Simulation summary

formula & space group & method & result \\
\hline
La2YRuO6 & P21/c & r2SCAN & density 6.77 g/cm³; energy above competing phases 84 meV/atom; cohesive energy 6.57 eV/atom \\
Y4Ge & P-421c & r2SCAN & density 4.76 g/cm³; energy above competing phases 144 meV/atom; cohesive energy 4.42 eV/atom; states at Fermi level 0.41 per eV per atom \\